First-principles data

Task: estimate the HSE06-D3(BJ)//r²SCAN+rVV10 result for the etch step (*Ge)(*GeH)2GeCl + H2O(g) → (*Ge)(*GeH)GeCl(OH) + *GeH2 (H2O breaking the Ge-Ge chain bond) on Ge(110), with one H on each top Ge atom (1.36 nm² cell) (remark: its k-points omit Γ, so the gap may be too wide).
Answer: theoretical HOMO–LUMO gap of the thin slab before the step, including surface states 2.47 eV, energy of the highest occupied state of the initial slab, referenced to vacuum -5.37 eV, E_LUMO (slab, before reaction, vs. vacuum) -2.90 eV, theoretical Eg of the thin slab at the TS, surface states included 2.17 eV and theoretical band gap of the thin slab with adsorbed products, including surface states 2.36 eV

Q: What does HSE06-D3(BJ)//r²SCAN+rVV10 give for the reaction O-H* + BCl3 → O-BCl2* + HCl (first ligand exchange) on monoclinic HfO2(-111) hydroxylated to 2.3 terminal OH/nm² and 2.3 bridging OH/nm² (simulation box cross-sectional area: 1.31 nm2)?
A: The theoretical HOMO–LUMO gap of the thin slab before reaction (including surface states) is 5.93 eV, the energy of the slab's highest occupied state with respect to vacuum prior to reaction is -7.75 eV, the pre-reaction slab LUMO (vs. vacuum) is -1.82 eV, the theoretical E_gap (thin slab, incl. surface states, after reaction, any gas product removed) is 5.92 eV, the ε_HOMO of the product slab relative to the vacuum level after removal of any volatile product is -8.02 eV and the slab LUMO energy relative to vacuum after the reaction step (any gaseous product removed) is -2.10 eV.

Q: What does r²SCAN+rVV10 give for the reaction O-TiCl3* + H2O → O-TiCl2(OH)* + HCl (co-reactant's ligand exchange; following O-H* + TiCl4 → O-TiCl3* + HCl; the grafted Ti is bonded to one O and two OH of the surface) on hydroxylated α-Al2O3 (0001) with a bridging OH density of 15.3 nm⁻² (simulation box cross-sectional area: 1.37 nm2)?
A: The theoretical HOMO–LUMO gap of the thin slab before reaction (including surface states) is 2.88 eV and the theoretical E_gap (thin slab, incl. surface states, after reaction, any gas product removed) is 3.34 eV.

Q: What does HSE06-D3(BJ)//r²SCAN+rVV10 give for the reaction Si-H* + GeBr4 → Si-GeBr3* + HBr (ligand exchange on a hydrogen-ended surface) on H:Si(100)-2×1 with both atoms of every dimer singly terminated (simulation box cross-sectional area: 1.18 nm2) (remark: its k-points omit Γ, so the gap may be too wide)?
A: The theoretical HOMO–LUMO gap of the thin slab before reaction (including surface states) is 2.12 eV, the energy of the slab's highest occupied state with respect to vacuum prior to reaction is -5.50 eV, the pre-reaction slab LUMO (vs. vacuum) is -3.38 eV, the theoretical thin-slab Eg at the TS including surface states is 1.44 eV, the theoretical E_gap (thin slab, incl. surface states, after reaction, any gas product removed) is 2.10 eV and the ε_HOMO of the product slab relative to the vacuum level after removal of any volatile product is -6.08 eV.

Task: estimate the r²SCAN+rVV10 result for the reaction O-SiHCl2* + OH → O-SiCl2* + H2O (hydrogen abstraction by a radical; following O-H* + SiHCl3 → O-SiHCl2* + HCl; the grafted Si is bonded to one O of the surface) on α-cristobalite SiO2(101) at a hydroxyl coverage of 4.9 nm⁻² (one OH per silanol Si) (simulation box cross-sectional area: 1.63 nm2).
Answer: theoretical HOMO–LUMO gap of the thin slab before reaction (including surface states) 6.71 eV and theoretical E_gap (thin slab, incl. surface states, after reaction, any gas product removed) 2.59 eV

Task: estimate the HSE06-D3(BJ)//r²SCAN+rVV10 result for the etch step *Al + *NH2 + HF(g) + NH3(g) → *Al-F + NH3(g) + NH3(g) (HF turning NH2 into NH3, with NH3 as the proton's relay) on AlN(10-10) passivated with a single NH2 on every outermost Al and a single H on every outermost N (simulation box with 0.93 nm² in-plane area).
Answer: theoretical HOMO–LUMO gap of the thin slab before the step, including surface states 4.92 eV, energy of the highest occupied state of the initial slab, referenced to vacuum -5.92 eV, E_LUMO (slab, before reaction, vs. vacuum) -1.00 eV, theoretical gap between the highest occupied and lowest unoccupied levels of the thin slab, surface states included, after the step and loss of any gaseous product 4.92 eV, position of the slab's highest occupied electronic level after the step and loss of any gaseous product (vacuum level set to zero) -6.23 eV and lowest unoccupied energy level of the slab relative to vacuum after the reaction step and removal of any gaseous product -1.31 eV

Q: What does HSE06-D3(BJ)//r²SCAN+rVV10 give for the reaction SiCl2(g) + CH3* → CH2(SiHCl2)* (insertion in a surface bond) at a surface Si atom on (11-20)-oriented 4H-SiC with an otherwise H-saturated surface (one C neighbour carrying H, 1.07 nm² slab cell) (remark: its k-points omit Γ, so the gap may be too wide)?
A: The theoretical HOMO–LUMO gap of the thin slab before reaction (including surface states) is 4.53 eV, the energy of the slab's highest occupied state with respect to vacuum prior to reaction is -5.89 eV, the pre-reaction slab LUMO (vs. vacuum) is -1.36 eV, the theoretical thin-slab Eg at the TS including surface states is 3.53 eV and the theoretical thin-slab band gap including surface states with the products adsorbed is 4.55 eV.

Q: What does HSE06-D3(BJ)//r²SCAN+rVV10 give for the etch step (*O)Si(OH)3 + H2O(g) → *OH + Si(OH)4(g) (H2O breaking the last Si-O back bond; once the site has reacted with 2 H2O) on Si2N2O (amorphous, surface groups per nm²: 1.7 NH2, 3.4 OH, 3.4 NH) (reaction site: Si, initial bonds to O: 1.62, 1.62, 1.63 and 1.63 Å, bond broken: 1.62 Å, cell area: 1.18 nm²) (remark: one patch of a glass that a learned potential made; one site of one small amorphous model; the surface is metastable, as it has a lower form)?
A: The theoretical HOMO–LUMO gap of the thin slab before the step, including surface states is 5.28 eV, the energy of the highest occupied state of the initial slab, referenced to vacuum is -6.52 eV and the E_LUMO (slab, before reaction, vs. vacuum) is -1.23 eV.